Relaxed structures from a DFT study of interstitial Li at the threading screw (c-type) dislocation in AlN (P63mc)

They can include metastable forms and reference structures, such as a clean host or a free molecule. Learned potentials proposed many of the starting structures, and made any amorphous part.

The defect in the dipole's cell (Al336LiN336, charge +1), relaxed in r2SCAN:
673
Lattice="17.0646 -18.8737 2.4891 20.2065 18.8737 -2.4891 0 0 9.9566" pbc="T T T"
N 26.64 11.699 -1.427
N 17.366 11.678 -1.279
N 20.454 11.693 -1.182
N 23.548 11.703 -1.234
N 15.81 14.35 -1.2
Al 14.233 9.869 -0.981
N 18.896 14.406 -1.038
N 21.998 14.407 -1.02
Al 26.667 9.898 -0.895
Al 15.812 7.211 -0.815
Al 25.11 7.208 -0.795
Al 18.913 7.181 -0.655
Al 22.017 7.184 -0.651
Al 17.356 9.876 -0.737
Al 23.558 9.896 -0.703
Al 15.791 12.541 -0.747
Al 25.115 12.587 -0.675
N 20.436 17.107 -0.741
Al 17.364 4.495 -0.574
Al 20.458 9.882 -0.646
Al 18.9 12.579 -0.577
Al 22.006 12.586 -0.555
Al 20.472 4.484 -0.509
Al 17.335 15.265 -0.413
Al 20.449 15.275 -0.339
N 34.34 1.809 -0.187
N 4.911 4.499 -0.091
Al 1.794 0.884 0.125
Al 4.894 0.883 0.11
N 7.982 4.608 0.109
Al 14.117 -0.918 0.183
Al 35.948 0.883 0.194
N 9.34 2.069 0.177
N 32.843 4.519 0.229
N 27.833 -2.17 0.31
Al 7.942 0.926 0.259
N 31.11 1.778 0.256
Al 32.802 0.868 0.388
N 9.601 7.203 0.419
Al 15.765 -3.576 0.478
Al 25.013 -3.622 0.5
Al 6.454 3.591 0.496
N 11.064 -4.487 0.593
N 11.165 4.499 0.595
N 29.738 4.564 0.636
N 11.155 9.909 0.58
Al 29.623 -1.501 0.668
Al 11.074 1.5 0.67
N 29.752 -4.549 0.799
Al 12.664 -3.516 0.815
Al 7.98 6.34 0.822
N 12.713 7.206 0.777
N 28.188 7.226 0.837
Al 26.557 -6.411 0.939
N 28.129 1.925 0.942
Al 31.326 3.626 0.946
Al 9.453 3.764 0.891
N 14.252 9.915 0.919
Al 28.035 -3.92 0.952
N 12.885 1.959 1.032
N 26.588 4.563 1.015
N 26.628 9.898 1.004
N 7.975 -4.472 1.054
N 14.293 4.552 1.094
N 15.823 7.213 1.086
N 25.069 7.221 1.1
N 15.796 12.619 1.144
Al 11.131 -6.269 1.171
N 31.354 -1.899 1.209
N 9.56 -1.726 1.225
Al 11.123 6.295 1.18
N 18.91 7.18 1.245
N 17.361 9.903 1.161
N 23.533 9.911 1.197
N 25.083 12.607 1.227
Al 9.573 -8.969 1.303
N 17.361 4.47 1.326
N 23.546 4.489 1.307
Al 29.789 6.348 1.25
N 21.997 7.188 1.251
Al 12.672 8.994 1.348
N 20.449 9.897 1.254
N 18.899 12.609 1.321
N 21.989 12.609 1.344
Al 29.732 -6.338 1.366
N 4.895 -4.466 1.355
N 25.079 1.829 1.435
Al 28.196 3.737 1.425
N 20.459 4.467 1.394
Al 28.221 9.014 1.441
Al 8.014 -6.286 1.544
Al 9.563 -3.607 1.51
N 6.424 -1.768 1.538
Al 29.661 1.149 1.517
Al 14.215 11.702 1.53
N 17.343 15.318 1.478
N 15.784 1.748 1.56
N 18.897 1.763 1.632
N 22.006 1.763 1.607
Al 12.716 3.677 1.557
Al 14.245 6.338 1.582
Al 26.651 6.35 1.578
Al 15.79 9.003 1.645
N 20.44 15.306 1.558
N 3.341 -1.766 1.694
N 34.364 -1.754 1.743
Al 25.099 9.006 1.692
Al 26.649 11.669 1.657
Al 31.305 -3.628 1.759
Al 17.346 6.29 1.807
Al 23.559 6.299 1.811
Al 18.899 8.982 1.807
Al 22.004 8.988 1.823
Al 17.339 11.686 1.795
Al 23.551 11.692 1.845
Al 15.756 14.403 1.839
Al 6.465 -3.603 1.922
N 20.392 -0.932 1.93
N 23.423 -0.944 1.909
N 26.208 -0.776 1.853
Al 15.788 3.602 1.901
Al 25.118 3.637 1.862
Al 20.457 6.283 1.885
Al 20.447 11.683 1.894
N 17.295 -0.932 1.963
N 1.786 0.923 2.025
N 4.896 0.931 2.015
Al 26.664 1.014 1.955
Al 18.903 3.593 2.042
Al 22.016 3.59 2.025
Al 18.886 14.379 2.042
Al 3.354 -3.598 2.097
N 14.094 -0.973 2.103
N 29.076 -0.611 2.112
N 7.949 0.945 2.125
N 35.937 0.929 2.089
Al 21.999 14.38 2.057
N 18.862 -3.619 2.233
N 21.966 -3.63 2.243
Al 27.665 -1.782 2.155
Al 7.879 -0.882 2.232
Al 10.665 -0.704 2.206
Al 14.153 0.945 2.173
Al 23.568 0.897 2.239
Al 17.332 0.907 2.308
Al 20.451 0.901 2.314
N 32.77 0.946 2.289
Al 20.444 17.072 2.329
N 18.862 -14.383 2.354
N 20.421 -6.311 2.425
N 15.75 -3.615 2.372
N 25.068 -3.615 2.381
Al 32.743 -0.96 2.414
Al 1.793 -0.91 2.414
Al 4.889 -0.91 2.355
Al 35.944 -0.909 2.445
N 10.985 1.011 2.438
N 6.471 3.618 2.401
N 15.741 -14.377 2.456
N 17.313 -11.692 2.526
N 20.422 -11.69 2.495
N 18.869 -8.999 2.519
N 17.315 -6.302 2.48
N 23.535 -6.32 2.527
N 23.522 -11.658 2.618
N 15.766 -8.998 2.63
N 21.976 -8.994 2.556
Al 18.852 -1.787 2.633
Al 21.923 -1.793 2.633
N 14.205 -11.669 2.699
N 14.209 -6.328 2.681
N 12.636 -3.67 2.72
Al 15.738 -1.766 2.709
Al 24.914 -1.763 2.747
Al 3.347 1.778 2.7
N 8.025 6.319 2.721
N 25.099 -9.001 2.752
N 26.64 -6.292 2.833
Al 6.434 1.782 2.789
N 9.557 3.696 2.751
N 31.347 3.752 2.827
Al 17.315 -15.296 2.909
Al 20.417 -15.3 2.877
N 12.65 -8.973 2.879
Al 17.32 -4.481 2.949
Al 20.41 -4.492 2.889
N 28.099 -3.48 2.855
Al 34.399 1.77 2.861
Al 18.871 -12.603 3.048
N 11.096 -11.647 2.985
Al 23.504 -4.496 2.972
Al 4.904 4.476 2.984
Al 14.213 -15.29 3.087
Al 21.966 -12.597 3.094
Al 17.328 -9.9 3.148
Al 20.418 -9.899 3.112
Al 18.871 -7.193 3.062
Al 21.961 -7.193 3.092
N 11.084 -6.286 3.072
Al 9.498 1.849 3.057
N 11.164 6.274 3.08
N 29.765 6.382 3.145
Al 15.773 -12.592 3.151
Al 23.506 -9.884 3.234
N 9.537 -8.967 3.201
Al 15.786 -7.2 3.186
Al 14.24 -4.528 3.164
Al 7.978 4.514 3.239
N 12.712 8.97 3.248
Al 14.231 -9.878 3.325
Al 25.052 -7.203 3.292
N 29.753 -6.203 3.265
Al 26.563 -4.466 3.295
Al 12.725 -1.948 3.306
N 29.671 1.56 3.335
N 28.128 3.919 3.304
Al 32.932 4.573 3.298
N 28.194 9.027 3.34
Al 12.68 -12.561 3.39
N 7.953 -6.315 3.444
N 9.418 -3.713 3.379
Al 31.423 2.007 3.385
N 14.269 11.674 3.426
Al 26.632 -9.884 3.497
Al 12.681 -7.182 3.47
N 12.684 3.526 3.455
N 14.259 6.271 3.476
N 26.607 6.39 3.478
Al 9.566 7.177 3.488
N 15.814 8.974 3.543
Al 11.13 -9.862 3.612
Al 28.174 -7.172 3.637
N 25.077 9.019 3.592
N 26.632 11.691 3.557
Al 11.099 -4.497 3.66
N 31.286 -3.423 3.687
Al 11.083 4.489 3.692
Al 29.814 4.608 3.698
N 17.362 6.263 3.706
N 23.554 6.263 3.716
N 18.914 8.966 3.707
N 22.003 8.978 3.725
Al 11.122 9.866 3.659
N 17.375 11.667 3.69
N 23.544 11.709 3.745
N 15.848 14.353 3.724
Al 9.567 -7.187 3.827
N 6.421 -3.569 3.831
N 10.959 -1.366 3.797
Al 28.865 -0.008 3.78
N 26.935 0.936 3.789
N 15.805 3.561 3.793
N 25.144 3.55 3.776
N 20.462 6.259 3.786
N 20.457 11.688 3.796
Al 29.673 -4.385 3.855
N 18.912 3.565 3.941
N 22.023 3.55 3.925
Al 12.67 7.178 3.865
Al 28.222 7.243 3.909
N 18.913 14.393 3.943
N 3.33 -3.567 3.996
Al 14.233 9.867 3.995
N 22.006 14.408 3.958
N 7.895 -0.863 4.078
N 23.636 0.842 4.143
N 14.15 0.868 4.088
Al 28.118 2.303 4.078
Al 14.217 4.481 4.148
Al 26.62 4.653 4.142
Al 26.659 9.897 4.088
Al 7.964 -4.582 4.172
Al 9.284 -2.046 4.208
N 17.338 0.876 4.202
N 20.476 0.872 4.215
Al 12.49 1.767 4.249
Al 15.79 7.179 4.162
Al 25.087 7.242 4.191
Al 17.353 9.863 4.236
Al 15.811 12.541 4.207
N 20.477 17.107 4.23
N 1.784 -0.877 4.311
N 4.872 -0.876 4.254
N 35.95 -0.867 4.336
N 32.8 -0.843 4.339
Al 18.905 7.171 4.321
Al 22.011 7.179 4.33
Al 20.455 9.877 4.331
Al 23.55 9.905 4.278
Al 25.114 12.592 4.304
Al 4.897 -4.495 4.434
Al 17.34 4.482 4.401
Al 23.586 4.469 4.388
Al 18.905 12.569 4.4
Al 22.006 12.587 4.423
N 18.894 -1.816 4.531
N 21.992 -1.826 4.535
Al 25.266 1.711 4.508
Al 20.471 4.475 4.47
N 25.061 -1.923 4.601
N 15.811 -1.821 4.603
N 3.366 1.804 4.601
Al 15.736 1.799 4.581
Al 17.363 15.262 4.553
Al 20.462 15.275 4.633
Al 6.428 -1.804 4.676
N 6.509 1.804 4.69
Al 18.905 1.796 4.699
Al 22.066 1.775 4.673
N 17.309 -15.267 4.808
N 20.421 -15.268 4.777
N 17.33 -4.509 4.847
N 20.434 -4.515 4.788
Al 3.342 -1.805 4.779
Al 34.387 -1.795 4.776
Al 31.245 -1.711 4.817
N 34.409 1.827 4.763
N 18.872 -12.587 4.948
N 23.551 -4.554 4.873
N 9.693 1.85 4.914
N 4.932 4.486 4.886
N 14.201 -15.259 4.982
N 21.981 -12.581 4.994
N 17.324 -9.9 5.047
N 20.427 -9.898 5.012
N 18.876 -7.205 4.962
N 21.982 -7.213 4.992
Al 17.356 -0.883 5.037
Al 20.449 -0.891 5.015
Al 23.58 -0.929 5.026
N 15.761 -12.576 5.051
N 23.535 -9.893 5.131
N 15.786 -7.223 5.084
N 14.267 -4.604 5.059
N 12.916 -2.062 5.137
Al 1.809 0.884 5.104
Al 4.928 0.879 5.098
N 8.056 4.503 5.129
Al 17.305 -17.094 5.223
N 14.214 -9.865 5.224
N 25.096 -7.23 5.186
N 26.701 -4.543 5.196
Li 26.656 -1.099 5.156
Al 14.315 -0.922 5.21
Al 8.122 0.919 5.189
Al 35.977 0.887 5.172
N 31.428 1.995 5.241
N 32.888 4.583 5.2
N 12.67 -12.514 5.284
Al 18.888 -3.582 5.312
Al 21.986 -3.598 5.312
N 29.666 -0.648 5.285
Al 18.872 -14.4 5.433
N 26.67 -9.897 5.394
N 12.651 -7.184 5.371
Al 15.795 -3.59 5.438
Al 32.909 0.926 5.386
N 9.611 7.174 5.385
Al 15.779 -14.391 5.533
N 11.102 -9.848 5.511
N 28.234 -7.204 5.535
Al 20.425 -6.29 5.504
Al 25.058 -3.601 5.472
Al 6.475 3.571 5.489
Al 17.333 -11.697 5.604
Al 20.421 -11.699 5.574
Al 18.878 -8.993 5.597
Al 21.965 -8.997 5.637
Al 17.338 -6.285 5.554
Al 23.512 -6.312 5.616
N 11.088 -4.484 5.558
Al 11.186 -1.488 5.644
N 11.186 4.49 5.585
N 29.758 4.547 5.612
N 11.155 9.852 5.556
Al 23.508 -11.689 5.704
Al 15.798 -8.994 5.711
N 9.538 -7.175 5.727
Al 14.249 -11.654 5.778
Al 25.068 -9.021 5.828
Al 14.271 -6.334 5.775
N 29.792 -4.461 5.773
Al 12.802 -3.758 5.847
Al 9.582 3.519 5.811
Al 8.015 6.276 5.792
N 12.712 7.175 5.763
N 28.193 7.23 5.811
Al 26.601 -6.36 5.894
Al 29.815 1.285 5.869
N 28.112 1.978 5.911
N 14.268 9.859 5.895
Al 12.688 -8.968 5.959
N 9.375 -1.946 6.019
Al 31.401 3.712 5.966
N 14.285 4.479 6.03
N 26.632 4.56 6.04
N 26.641 9.916 5.987
Al 11.149 -11.629 6.072
Al 11.131 -6.282 6.136
N 7.964 -4.535 6.075
N 15.824 7.176 6.058
N 25.082 7.22 6.088
N 17.378 9.861 6.136
N 15.849 12.515 6.109
Al 28.117 -3.884 6.18
N 12.704 1.738 6.188
Al 11.118 6.267 6.17
Al 29.788 6.34 6.219
N 18.921 7.165 6.223
N 22.012 7.173 6.23
N 20.46 9.886 6.233
N 23.542 9.911 6.177
N 25.098 12.617 6.203
Al 9.578 -8.964 6.279
Al 29.749 -6.326 6.324
N 4.896 -4.459 6.334
N 23.583 4.444 6.285
N 17.369 4.466 6.305
Al 12.678 8.961 6.327
N 18.915 12.59 6.302
N 22.001 12.607 6.323
N 25.219 1.655 6.424
N 20.479 4.453 6.372
Al 28.229 9.018 6.419
Al 8.009 -6.324 6.547
Al 9.543 -3.666 6.535
N 15.838 1.771 6.485
Al 12.695 3.614 6.486
Al 28.22 3.71 6.502
Al 14.242 6.287 6.537
Al 14.249 11.629 6.508
N 17.363 15.286 6.463
N 20.459 15.303 6.533
N 6.476 -1.738 6.572
N 22.062 1.734 6.58
N 18.93 1.758 6.602
Al 26.663 6.351 6.574
Al 15.8 8.967 6.62
Al 26.675 11.7 6.634
N 3.365 -1.762 6.68
N 31.565 -1.84 6.679
N 34.499 -1.771 6.673
Al 25.111 9.011 6.674
Al 31.38 -3.681 6.78
Al 25.162 3.545 6.806
Al 17.354 6.281 6.785
Al 23.577 6.273 6.785
Al 18.914 8.963 6.787
Al 22.016 8.979 6.8
Al 17.373 11.632 6.776
Al 23.566 11.695 6.822
Al 6.473 -3.596 6.902
N 23.607 -0.984 6.923
N 17.355 -0.933 6.941
N 20.462 -0.939 6.913
Al 15.798 3.603 6.878
Al 20.469 6.271 6.863
Al 20.464 11.674 6.873
Al 15.856 14.244 6.855
Al 26.786 0.75 7.017
N 1.808 0.925 7.005
N 4.936 0.933 6.994
Al 18.916 3.588 7.015
Al 22.038 3.57 7
Al 18.914 14.365 7.017
Al 22.017 14.38 7.035
N 17.308 -17.064 7.124
Al 3.362 -3.594 7.079
N 26.952 -1.241 7.147
N 14.311 -0.936 7.074
N 35.963 0.93 7.078
N 8.148 0.98 7.11
N 18.886 -3.62 7.211
N 21.997 -3.645 7.211
Al 8.112 -0.942 7.177
Al 30.117 -0.776 7.184
Al 11.581 0.732 7.168
Al 14.378 0.889 7.184
Al 23.617 0.861 7.234
N 18.873 -14.383 7.333
N 15.777 -3.618 7.344
Al 4.931 -0.907 7.338
Al 17.377 0.907 7.28
Al 20.484 0.895 7.29
N 32.873 0.942 7.267
Al 20.474 17.065 7.316
N 15.76 -14.366 7.434
N 20.429 -6.315 7.404
N 25.113 -3.733 7.37
N 11.281 -0.983 7.4
Al 1.822 -0.908 7.394
Al 33.044 -0.892 7.416
Al 36.015 -0.91 7.428
N 6.49 3.614 7.385
N 17.321 -11.688 7.504
N 20.43 -11.698 7.475
N 18.875 -9.001 7.497
N 21.98 -9.014 7.536
N 17.325 -6.305 7.455
N 23.535 -6.35 7.514
N 23.541 -11.701 7.599
N 15.773 -8.991 7.611
Al 25.152 -1.881 7.631
Al 18.899 -1.788 7.612
Al 22.005 -1.81 7.596
N 14.22 -11.647 7.678
N 25.093 -9.046 7.722
N 14.226 -6.315 7.675
N 12.697 -3.685 7.706
Al 15.819 -1.783 7.729
N 29.786 0.992 7.716
Al 3.371 1.779 7.675
Al 6.502 1.765 7.725
N 9.61 3.678 7.716
N 8.035 6.326 7.684
N 26.636 -6.412 7.78
Al 17.326 -15.295 7.887
Al 20.43 -15.303 7.855
N 12.653 -8.965 7.858
Al 17.337 -4.486 7.923
Al 20.427 -4.494 7.865
Al 34.425 1.791 7.865
N 31.32 3.641 7.863
Al 18.876 -12.604 8.028
N 11.104 -11.638 7.973
Al 18.876 -7.195 8.041
N 11.09 -6.261 8.037
Al 23.508 -4.526 7.955
N 28.2 -3.867 7.991
Al 12.759 -1.84 8.008
Al 4.913 4.468 7.966
Al 14.233 -15.273 8.056
Al 15.781 -12.585 8.129
Al 21.973 -12.612 8.075
Al 17.332 -9.898 8.128
Al 20.419 -9.907 8.092
Al 21.958 -7.212 8.074
N 11.165 6.292 8.072
N 29.746 6.314 8.118
Al 23.508 -9.92 8.211
N 9.542 -8.951 8.181
Al 15.796 -7.196 8.174
N 29.786 -6.365 8.221
Al 14.271 -4.512 8.192
Al 8.004 4.526 8.169
N 12.711 8.978 8.227
Al 14.237 -9.866 8.308
Al 25.04 -7.263 8.266
Al 26.528 -4.654 8.312
Al 31.311 1.814 8.256
Al 9.521 1.952 8.299
Al 32.908 4.518 8.295
N 28.196 9.005 8.318
Al 12.701 -12.532 8.376
Al 12.684 -7.173 8.444
N 7.994 -6.257 8.442
N 9.574 -3.51 8.432
Al 28.125 -2.096 8.406
N 28.201 3.597 8.378
N 12.832 3.724 8.356
N 14.297 6.327 8.438
N 14.259 11.667 8.414
Al 26.627 -9.921 8.473
N 26.644 6.307 8.465
Al 9.566 7.178 8.473
N 15.823 8.992 8.521
Al 11.131 -9.854 8.595
Al 28.175 -7.245 8.616
N 31.423 -3.822 8.625
N 25.092 8.999 8.57
Al 11.116 9.861 8.636
Al 11.174 -4.481 8.656
N 25.107 3.546 8.704
Al 11.151 4.499 8.65
Al 29.796 4.535 8.705
N 17.372 6.274 8.688
N 23.557 6.265 8.685
N 18.916 8.973 8.688
N 22.006 8.98 8.701
Al 9.585 -7.169 8.818
N 6.454 -3.553 8.792
N 29.831 -1.475 8.823
N 11.289 1.382 8.771
N 15.832 3.575 8.788
N 20.466 6.264 8.764
Al 12.684 7.191 8.832
Al 29.786 -4.625 8.871
N 26.672 0.798 8.928
N 18.922 3.566 8.915
N 22.018 3.555 8.901
Al 28.226 7.216 8.895
N 3.351 -3.567 8.977
N 14.353 0.871 9.032
Al 28.314 1.802 9.005
Al 8.047 -4.474 9.129
N 8.118 -0.861 9.091
N 23.573 0.847 9.135
Al 26.66 4.521 9.09
Al 14.293 4.587 9.146
Al 9.787 -1.758 9.246
N 4.93 -0.873 9.23
N 17.378 0.875 9.18
N 20.466 0.868 9.19
Al 12.969 2.053 9.176
Al 31.555 -2.072 9.284
N 1.81 -0.879 9.293
N 32.953 -0.874 9.268
N 35.984 -0.881 9.33
Al 4.929 -4.484 9.409
Al 23.58 4.486 9.357
N 24.977 -1.917 9.501
N 18.852 -1.819 9.51
N 21.939 -1.846 9.486
Al 25.143 1.813 9.496
Al 6.536 -1.796 9.591
N 15.725 -1.808 9.63
N 3.342 1.807 9.574
N 6.437 1.822 9.622
Al 15.83 1.807 9.62
Al 18.918 1.801 9.686
Al 22.028 1.791 9.663
N 17.314 -15.264 9.787
N 20.43 -15.267 9.754
N 17.298 -4.504 9.826
N 20.409 -4.518 9.765
Al 3.381 -1.804 9.75
Al 34.447 -1.82 9.802
N 18.87 -12.585 9.927
N 18.861 -7.203 9.941
N 23.507 -4.55 9.853
N 12.542 -1.846 9.866
N 14.205 -15.256 9.957
N 15.758 -12.574 10.029
N 21.982 -12.589 9.974
N 17.313 -9.893 10.027
N 20.42 -9.9 9.992
N 21.966 -7.217 9.971
Al 17.309 -0.882 10.025
Al 20.41 -0.895 9.987
Al 23.472 -0.92 9.972
Al 26.392 -0.879 9.968
N 23.524 -9.906 10.107
N 15.756 -7.198 10.07
N 14.183 -4.507 10.082
Al 17.323 -17.089 10.203
N 14.202 -9.873 10.206
N 25.061 -7.274 10.163
N 26.534 -4.696 10.174
N 12.655 -12.555 10.274
N 12.634 -7.183 10.341
Al 18.862 -3.584 10.29
Al 21.95 -3.598 10.298
Al 18.877 -14.399 10.411
N 26.661 -9.904 10.376
Al 15.778 -14.387 10.511
N 11.093 -9.867 10.492
N 28.208 -7.222 10.522
Al 17.321 -6.28 10.537
Al 20.411 -6.291 10.483
Al 17.327 -11.693 10.583
Al 20.421 -11.701 10.552
Al 18.87 -8.992 10.576
Al 21.959 -9 10.614
Al 23.499 -6.317 10.587
Al 23.51 -11.696 10.676
Al 15.781 -8.984 10.69
N 9.54 -7.175 10.714
Al 14.226 -6.284 10.747
Al 14.236 -11.669 10.759
Al 25.053 -9.039 10.809
Al 12.678 -8.969 10.937
Al 11.13 -11.659 11.045
N 17.286 -17.066 12.104
